Relaxed structures from a DFT study of Si on Hf's site near the interface of monoclinic HfO2(001) on amorphous SiO2

They can include metastable forms and reference structures, such as a clean host or a free molecule. Learned potentials proposed many of the starting structures, and made any amorphous part.

A periodic cell (Hf99O356Si79), relaxed in HSE06:
534
Lattice="11.5873 11.5557 0 -11.3424 11.5557 0 0 0 26.6217" pbc="T T T"
O -0.962 1.832 0.113
O 0.532 4.086 0.058
O 2.884 8.651 0.054
O -3.522 8.838 0.104
O 7.951 8.85 0.098
O -8.003 11.337 0.104
O 3.455 11.335 0.074
O -0.844 13.394 0.106
O 0.653 15.645 0.055
O 3.007 20.211 0.097
O 1.195 6.741 0.233
O 1.313 18.301 0.219
O -5.19 15.721 0.323
O 6.285 15.712 0.314
O -1.83 5.302 0.525
O 0.592 9.311 0.483
O -8.554 13.869 0.521
O 2.905 13.863 0.512
O -1.702 16.856 0.527
O 0.719 20.874 0.519
O -3.884 11.828 0.612
O 7.582 11.827 0.612
O 5.482 7.04 0.706
Hf -5.77 11.415 0.673
Hf 5.693 11.417 0.667
O -6.016 7.024 0.77
Hf 3.579 6.799 0.922
Hf -1.462 9.021 0.968
Hf 3.661 18.343 0.953
Hf -1.336 20.58 0.975
Hf 0.788 2.241 1.23
Hf 0.908 13.797 1.221
Hf -3.704 4.494 1.256
Hf -3.581 16.05 1.254
Hf -2.221 12.358 1.407
Hf 9.247 12.352 1.41
Hf -6.62 14.765 1.403
Hf 4.851 14.757 1.394
Hf 2.404 10.105 1.516
Hf 0.131 5.589 1.594
Hf -9.051 10.11 1.562
Hf 0.255 17.149 1.588
Hf -4.648 8.005 1.678
Hf 6.835 7.998 1.663
O 3.629 4.936 1.778
O -10.135 11.885 1.794
O 1.319 11.882 1.768
O 8.438 14.248 1.821
O -3.029 14.251 1.821
O 3.737 16.46 1.759
O -5.615 9.747 1.89
O 5.865 9.74 1.874
O -0.83 7.363 2.01
O -0.705 18.916 2.007
O -1.347 10.701 2.393
O 10.133 10.701 2.401
O -5.878 13.019 2.371
O 5.593 13.01 2.359
O -3.725 6.178 2.464
O 3.275 8.361 2.524
O 1.031 15.337 2.546
O -3.595 17.733 2.458
O 0.909 3.779 2.552
O -8.177 8.368 2.571
O -0.642 1.753 2.747
O -2.851 8.677 2.719
O 8.623 8.675 2.713
O -0.519 13.304 2.741
O -7.613 10.979 2.804
O 3.852 10.966 2.76
O -5.035 15.581 2.839
O 6.426 15.581 2.83
O 1.807 17.834 2.821
O 1.648 6.251 2.872
O -1.152 5.118 3.226
O 1.218 9.733 3.203
O -7.799 14.429 3.24
O 3.67 14.413 3.237
O -1.012 16.677 3.231
O -3.209 12.124 3.279
O 8.263 12.118 3.279
O 1.379 21.307 3.279
O -5.569 7.599 3.5
O 5.868 7.578 3.454
Hf 0.335 11.555 3.64
Hf 2.629 4.634 3.73
Hf -1.978 6.977 3.709
Hf 4.842 9.357 3.711
Hf -11.116 11.571 3.666
Hf -4.205 13.852 3.701
Hf 7.266 13.85 3.689
Hf 2.742 16.178 3.698
Hf -1.839 18.534 3.711
Hf -6.629 9.364 3.755
Hf -7.372 12.629 4.047
Hf 4.093 12.605 4.024
Hf 1.749 7.956 4.09
Hf -2.811 10.312 4.096
Hf 8.674 10.307 4.098
Hf 1.9 19.495 4.133
Hf -0.606 3.36 4.156
Hf -5.153 5.7 4.176
Hf -0.486 14.912 4.162
Hf -5.025 17.258 4.173
O 2.056 12.329 4.41
O -9.403 12.377 4.44
O -2.609 3.048 4.514
O 4.322 5.41 4.506
O 6.661 10.019 4.453
O -4.82 10.053 4.466
O -2.497 14.6 4.519
O 4.443 16.96 4.474
O -0.246 7.542 4.575
O -0.104 19.123 4.565
O -0.937 10.574 5.038
O 10.552 10.574 5.043
O 5.978 12.877 5.026
O 1.294 3.662 5.113
O -3.252 5.946 5.12
O 3.618 8.259 5.097
O -5.494 12.902 5.051
O 1.434 15.186 5.102
O -3.118 17.496 5.105
O -7.817 8.265 5.164
O -0.307 1.491 5.347
O 4.382 10.711 5.316
O -0.19 13.031 5.341
O -2.506 8.405 5.372
O -7.091 10.745 5.359
O 6.723 15.337 5.385
O -4.758 15.369 5.418
O 2.193 17.633 5.41
O -2.366 19.953 5.362
O 2.077 6.098 5.509
O 1.345 9.049 5.795
O -3.202 11.33 5.917
O 8.288 11.319 5.912
O 3.715 13.565 5.916
O -7.75 13.657 5.932
O 1.495 20.541 5.919
O -0.97 4.404 5.968
O 5.976 6.627 6.024
O -0.841 15.94 5.955
O -5.511 6.59 6.057
Hf 1.595 1.783 6.306
Hf -2.997 4.062 6.344
Hf -0.592 8.648 6.324
Hf 6.289 10.945 6.296
Hf -5.197 10.996 6.303
Hf 1.717 13.268 6.286
Hf -0.475 20.18 6.345
Hf 3.965 6.452 6.39
Hf -2.863 15.634 6.354
Hf 4.049 17.913 6.379
Hf 3.128 9.636 6.688
Hf -1.463 12 6.703
Hf 10.025 11.99 6.705
Hf 5.437 14.299 6.716
Hf 0.726 5.105 6.796
Hf -3.773 7.372 6.786
Hf -8.358 9.673 6.752
Hf -6.057 14.385 6.769
Hf 0.902 16.611 6.786
Hf -3.619 18.92 6.792
O 2.105 11.392 7.038
O -9.321 11.473 7.048
O -4.768 9.137 7.093
O 6.787 9.152 7.117
O 9.095 13.807 7.13
O 4.47 16.073 7.123
O 4.272 4.641 7.225
O -0.192 6.881 7.242
O -2.372 13.816 7.152
O -0.007 18.407 7.226
O 4.145 8.076 7.638
O -0.64 10.302 7.646
O 6.349 12.605 7.645
O -0.449 21.858 7.63
O 1.665 3.475 7.743
O -5.173 12.657 7.661
O 1.773 14.883 7.704
O -2.896 5.667 7.771
O -7.467 7.967 7.765
O -2.729 17.217 7.751
O 0.134 1.337 7.949
O -6.676 10.54 7.941
O 4.773 10.544 7.881
O -2.143 8.211 8.033
O 0.223 12.813 7.955
O -4.329 15.211 8.01
O 7.14 15.188 7.982
O 2.578 17.464 8.035
O -1.952 19.753 8.025
O 2.387 6.299 8.294
O 1.731 9.063 8.274
O -2.55 11.647 8.509
O 8.968 11.649 8.517
O 2.13 20.863 8.509
O 6.714 7.015 8.643
O 4.433 13.988 8.557
O -7.06 14.061 8.609
O -0.161 16.248 8.618
O -0.311 4.75 8.667
O -4.796 7.041 8.685
Hf 1.058 11.078 8.839
Hf -5.806 8.81 8.937
Hf -10.389 11.117 8.869
Hf -3.445 13.442 8.911
Hf 8.027 13.429 8.897
Hf 5.658 8.758 8.956
Hf 3.429 15.735 8.964
Hf 3.323 4.301 9.075
Hf -1.321 6.514 9.054
Hf -1.101 18.056 9.059
Si 1.914 7.675 9.175
Hf -2.104 9.851 9.346
Hf 4.829 12.111 9.255
Hf -6.654 12.181 9.295
Hf 0.162 2.907 9.396
Hf -4.394 5.192 9.436
Hf 9.369 9.831 9.351
Hf 0.279 14.429 9.376
Hf 2.606 19.107 9.446
Hf -4.235 16.776 9.474
O 2.801 11.803 9.558
O 7.408 9.521 9.727
O -4.078 9.556 9.71
O -8.635 11.788 9.675
O 5.199 16.44 9.841
O -1.828 2.454 9.859
O 0.474 7.246 9.872
O -1.706 13.955 9.892
O -6.218 16.472 9.902
O 0.659 18.65 9.912
O -0.179 10.057 10.235
O 6.715 12.397 10.234
O -0.092 21.669 10.194
O 2.036 3.097 10.314
O -4.77 12.397 10.256
O 2.14 14.681 10.294
O -2.525 5.357 10.398
O -7.047 7.719 10.387
O 2.641 8.395 10.419
O 5.139 10.256 10.447
O -2.331 16.88 10.359
O 0.453 0.959 10.54
O -6.329 10.215 10.518
O 0.577 12.5 10.526
O -4.005 14.821 10.536
O 7.446 14.836 10.523
O 2.938 17.111 10.633
O 5.033 7.711 10.652
O -1.847 7.881 10.72
O -1.643 19.428 10.734
O 2.881 5.437 10.788
O 8.959 10.937 11.135
O -2.488 10.959 11.121
O 4.421 13.044 11.091
O -7.028 13.133 11.117
O 2.237 20.359 11.113
O -0.185 3.788 11.309
O -0.091 15.382 11.257
O -4.785 6.086 11.509
Hf 2.443 12.632 11.499
Hf -9.03 12.687 11.534
Hf -2.243 3.603 11.587
Hf 7.046 10.414 11.587
Hf -4.413 10.471 11.587
Hf -2.134 15.189 11.585
Hf 4.796 17.442 11.62
O -4.514 17.501 11.606
Hf 4.754 5.988 11.68
Hf 3.893 9.254 11.731
Hf 0.235 19.766 11.711
Hf -0.037 8.329 11.757
Hf 10.744 11.495 11.825
Hf 6.238 13.716 11.777
Hf -5.219 13.77 11.807
Hf -7.598 9.412 11.903
Hf -0.726 11.587 11.851
O 2.737 10.802 12.023
Hf 1.677 16.075 12.03
Hf 1.665 4.424 12.052
O -3.975 8.75 12.343
Hf -3.128 7.015 12.366
O 7.547 8.751 12.41
O -8.432 11.079 12.366
Hf -2.928 18.566 12.428
O 5.104 15.374 12.453
O -6.378 15.357 12.579
O 1.582 18.383 12.563
O 1.567 7.617 12.686
O -0.33 21.358 12.706
O -0.533 9.898 12.76
O -1.714 13.194 12.832
O 9.755 13.171 12.798
O 2.657 14.366 12.824
O 2.541 2.772 12.926
O -4.145 12.225 12.876
O 7.311 12.198 12.865
O -7.466 7.641 12.995
O 5.373 10.52 13.006
O 7.74 14.6 13.017
O -2.076 4.943 13.066
O 4.122 7.71 13.082
O -5.988 10.45 13.096
O -10.646 12.159 13.137
O -3.735 14.621 13.051
O -1.972 16.47 13.103
O -1.061 7.151 13.156
O 0.824 12.227 13.172
O -0.843 18.596 13.194
O 3.131 5.513 13.272
O 3.393 16.886 13.271
O 0.566 5.134 13.506
Si 4.099 14.628 13.524
Si 2.719 7.039 13.642
O 4.916 13.144 13.579
Si 8.358 13.227 13.628
Si -7.333 14.534 13.607
Si 2.823 18.38 13.588
O -6.559 13.063 13.676
Si -3.112 13.255 13.661
O 0.608 16.291 13.66
Si -0.879 5.663 13.892
Si -0.734 17.106 13.949
Si 5.144 11.587 14.196
Si -6.283 11.512 14.276
O 1.727 21.318 14.262
O -3.423 6.898 14.35
O 1.564 9.921 14.359
Si -10.624 11.228 14.45
O -3.25 18.461 14.402
Si 0.796 11.36 14.533
O 3.849 11.147 15.006
O 3.987 15.025 15.044
O -7.496 10.917 15.12
O 10.807 10.986 15.063
O -0.708 11.076 15.118
O -7.493 15.058 15.077
O 2.415 18.907 15.065
O 2.363 7.495 15.164
O 8.29 13.204 15.249
O -3.17 13.23 15.282
O -5.169 11.724 15.413
O 6.24 11.749 15.362
O -1.002 5.364 15.483
O -2.467 9.071 15.507
Si 1.719 20.298 15.534
Si 1.628 8.875 15.598
O 8.954 9.102 15.599
O -0.911 16.915 15.551
Si -3.225 7.643 15.749
O -9.783 11.917 15.674
O 1.605 12.065 15.77
Si -3.105 19.198 15.805
O 0.17 20.15 15.937
O 0.086 8.701 16.04
Si -1.127 9.789 16.028
Si -0.982 21.302 16.018
Si 6.979 12.903 16.208
Si -8.56 11.055 16.309
Si 2.892 11.214 16.293
Si -4.465 12.901 16.251
O 6.777 7.827 16.443
O -4.664 7.869 16.42
O -5.392 14.232 16.431
O 6.091 14.26 16.408
Si -6.769 15.098 16.508
Si 4.718 15.138 16.466
O -9.051 9.544 16.692
O 2.473 9.698 16.727
O 4.896 16.723 16.716
O 4.772 5.109 16.81
O -2.414 6.845 16.932
Si -1.181 5.813 17.031
O -2.292 18.426 17.003
Si -1.066 17.383 17.086
O 0.176 6.526 17.537
O -1.354 10.316 17.52
O 10.289 10.307 17.514
O 3.593 11.965 17.526
O -7.849 14.477 17.521
O 3.662 14.593 17.549
O -6.863 7.704 17.646
O -7.942 11.826 17.572
O 0.295 18.103 17.581
O 4.57 7.677 17.659
O -4.142 12.328 17.725
O 7.308 12.305 17.67
Si -5.353 8.308 17.792
Si 6.07 8.299 17.794
Si 4.204 6.121 17.945
O -5.112 9.889 17.91
O 6.28 9.888 17.87
Si 4.341 17.698 17.894
O 2.629 5.962 18.15
O 2.764 17.558 18.119
O -1.429 4.648 18.175
O -1.301 16.217 18.229
Si -8.291 13.194 18.374
Si 3.227 13.292 18.382
O 1.477 1.638 18.69
Si 7.02 11.062 18.697
O 1.655 13.275 18.713
Si 1.201 6.35 18.764
Si -4.429 11.085 18.755
Si 1.346 17.913 18.782
Si -1.418 10.6 19.09
Si 10.061 10.558 19.077
O -4.787 7.664 19.18
O 6.648 7.697 19.197
O 5.125 17.184 19.207
O 4.986 5.651 19.276
O 8.458 10.65 19.335
O -0.575 11.932 19.414
O -3.001 10.734 19.45
O 10.828 11.911 19.488
O 1.308 7.71 19.608
O 1.466 19.262 19.643
Si -0.756 4.361 19.658
O 0.643 5.171 19.714
O -7.396 13.253 19.699
O 4.125 13.303 19.706
Si -0.609 15.925 19.697
O 0.801 16.724 19.73
Si 0.528 13.018 19.85
Si 0.367 1.441 19.856
O -0.716 9.397 19.92
O -5.534 11.378 19.892
O 5.962 11.389 19.868
O -0.597 20.915 19.931
O -0.445 2.819 19.97
Si -5.321 6.402 20.033
O -0.303 14.381 20.01
Si 6.149 6.432 20.064
O -4.092 5.416 20.314
O -3.949 17.012 20.325
O 1.83 10.105 20.448
Si 0.725 8.912 20.485
O -9.655 10.121 20.466
Si 0.851 20.46 20.506
Si -6.54 12.335 20.702
Si 4.956 12.339 20.689
O -1.679 4.844 20.897
O -1.536 16.412 20.934
O 1.313 12.532 21.203
O -10.169 12.55 21.211
O -6.018 6.799 21.448
Si -3.136 4.997 21.543
O 5.476 6.831 21.492
O 3.811 11.534 21.542
O -5.527 13.28 21.515
O 5.971 13.253 21.536
Si -9.279 11.232 21.597
Si 2.209 11.216 21.579
O -7.675 11.542 21.579
Si -3.005 16.562 21.554
O 0.545 8.469 22.037
O 5.351 15.737 21.99
O -6.103 15.761 21.995
O -3.587 15.14 22.14
O 0.678 20.021 22.059
O 7.88 15.14 22.154
Si 6.379 14.548 22.381
Si -5.09 14.557 22.374
Si 5.041 5.709 22.571
Si 5.156 17.247 22.552
O -3.164 6.187 22.667
O -3.044 17.735 22.694
O -9.76 10.603 23.031
O 1.733 10.58 23.014
O 3.542 5.824 23.096
O 3.668 17.378 23.102
Si 0.751 9.314 23.398
Si 0.866 20.878 23.415
O -5.456 5.847 23.831
O -0.676 9.813 23.946
O -5.275 14.029 23.904
O 6.193 14.037 23.914
O -5.342 17.408 23.863
Si -4.06 6.609 23.968
Si -3.942 18.167 23.989
O -0.572 21.353 23.951
O -4.336 8.171 24.242
O 7.135 8.177 24.244
O 10.277 12.247 24.334
O -1.202 12.255 24.331
O -0.23 2.98 24.427
O 1.711 4.658 24.358
O -0.108 14.544 24.42
O 1.837 16.23 24.368
Si 3.216 5.167 24.547
O -3.173 10.408 24.489
O 8.285 10.425 24.491
O 1.325 8.373 24.579
O -7.804 12.991 24.597
O 3.656 13.006 24.584
Si 3.344 16.736 24.562
O 1.46 19.963 24.604
O -0.743 5.499 24.763
Si -1.647 10.763 24.796
Si 9.814 10.762 24.801
O -0.626 17.059 24.762
Si -6.527 13.99 24.903
Si 4.935 13.998 24.903
O -7.193 15.447 24.921
O 4.274 15.458 24.937
Si 0.336 4.352 25.07
Si 0.458 15.915 25.067
Si -0.362 1.607 25.217
Si -0.247 13.17 25.208
O -3.308 6.026 25.282
Si -4.181 9.413 25.288
Si 7.284 9.421 25.286
O -3.19 17.591 25.306
O 3.439 6.213 25.696
O -5.508 10.201 25.712
O 5.952 10.204 25.707
O -10.201 12.639 25.689
O 1.257 12.642 25.671
O 3.571 17.784 25.709
Si -1.776 6.21 25.773
Si -1.652 17.77 25.78
O -1.317 7.714 26.013
Si -8.566 12.663 25.991
Si 2.891 12.666 25.974
O -1.19 19.273 26.018
Si 1.384 8.207 26.18
Si 1.51 19.781 26.201
O -1.489 10.761 26.413
O 9.978 10.762 26.417
O -6.129 13.397 26.377
O 5.331 13.392 26.372
